PdTa3(310) slab [Pm-3n, no. 223]; DFT (r2SCAN); work function: 4.1 eV
WCuBa2O6(213) slab [I4/mmm, no. 139]; DFT (r2SCAN) (remark: may be polar); surface energy: 1.0 J/m2
B2 AlRu [Pm-3m, no. 221]; DFT (r2SCAN); elongation of the equilibrium shape: 1; flatness of the equilibrium shape: 1; mean surface energy of the equilibrium shape: 2.517 J/m²; formation energy of a 5 nm particle: -0.449 eV per atom; sphericity of the equilibrium shape: 0.95
Pt2Co13 [P-1, no. 2]; DFT (r2SCAN); magnetic moment: 1.8 μB/atom
Hg5TeSe4 [P3m1, no. 156]; DFT-PBEsol; shear modulus: 13 GPa; Young's modulus: 37 GPa
RuNaAs(100) slab [P4/nmm, no. 129]; DFT (r2SCAN) (remark: on (100), next to Ru); barrier to splitting gaseous CH4 in r2SCAN: 0.493 eV; barrier to splitting adsorbed CH4 in r2SCAN: 0.58 eV; transition-state energy for splitting CH4 in r2SCAN: 0.49 eV; energy of CH4's fragments side by side in r2SCAN: 0.06 eV
PbMg2N [P63/mmc, no. 194]; DFT (r2SCAN); density: 6.40 g/cm³; energy above competing phases: 55 meV/atom; cohesive energy: 3.32 eV/atom; states at Fermi level: 0.33 per eV per atom
La2P4O13 [C2221, no. 20]; PBEsol, at the ground state's structure; estimated depth of Ce³⁺'s 5d level below the conduction band: 0.87 eV
cubic SnBaO3 [Pm-3m, no. 221]; r²SCAN+rVV10; density: 7.21 g/cm³; energy above competing phases: -40 meV/atom; cohesive energy: 5.37 eV/atom [expt.: density = 7.24 g/cm³]
Al8Cd8Sb7AsTe8(321) slab [P1, no. 1]; DFT (r2SCAN); surface energy: 0.4 J/m2
Mo13O33 [C2, no. 5]; hybrid DFT (HSE06); magnetic moment: 0.0 μB/atom
AlGaCu2S4 [I-4, no. 82]; the study of doping limits (r²SCAN, against HSE06's band edges); n-type doping limit below the conduction-band bottom: 1.03 eV; p-type doping limit above the valence-band top: -0.27 eV; lower doping limit: -0.27 eV
Hf11N12 [P-1]; DFT (r2SCAN); bulk modulus: 264 GPa
Al3Ca3SbSi2O14 [P321, no. 150]; derived from the study of a defect (r²SCAN, against HSE06's band edges), and from the study of self-trapping (r²SCAN, with the carrier's self-interaction removed); cost of replacing a hole by a proton: -1.29 eV
black dioptase (CuSiO3) [R-3, no. 148]; DFT (r2SCAN); density: 2.98 g/cm³; energy above competing phases: 50 meV/atom; cohesive energy: 5.49 eV/atom
Al2SiTe [I-42d, no. 122]; r²SCANh; calculated least direct gap: 1.70 eV; calculated band gap with spin-orbit coupling: 1.58 eV; density: 3.31 g/cm³; energy above competing phases: 33 meV/atom